crystal; symmetry; case; method; remark; result
(101)-oriented Mg2TeS surface; I-42d; terminated by a half-occupied layer of Te over Mg, from the bulk band edges; DFT-HSE06; -; electron affinity 3.28 eV
NbSi (niobium silicide); Cmcm; (010) facet, terminated by Nb over Si; DFT-r2SCAN; -; γ_surf 1.82 J m-2
Cu2CdSnSe3S; Cm; -; r2SCAN with HSE06 band edges; -; "p-type doping limit above the VBM 0.14 eV; n-type doping limit (E_CBM − EF) 0.03 eV"
CaY3In2; Pmma; (211) surface, ending in YIn over CaY; DFT-r2SCAN; -; vacuum work function 3.37 eV
CuHgSeBr; Pmma; Hg on the Cu site (HgCu), assuming phase equilibrium with the bulk decomposition products; r2SCAN+rVV10 with HSE06 band edges; further charges may be stable; "E_f(q = +1, EF = E_VBM) -0.32 eV; E_f(q = -1, EF = E_VBM) 2.14 eV"
BaAu2Sb2; P21/m; (001) surface, ending in Au over 2 Sb; r2SCAN+rVV10; -; vacuum work function 4.49 eV
red lead; P4_2/mbc; vacant Pb site (VPb), 8h site at (0.15, 0.16, 0), in equilibrium with the host's decomposition products; r2SCAN with HSE06 band edges; -; formation energy with the Fermi level at midgap 2.78 eV
LaAuSb2 (lanthanum gold antimonide); P4/nmm; (100) facet, terminated by LaAuSb2 over LaAuSb2; r2SCAN+rVV10; -; vacuum work function 3.84 eV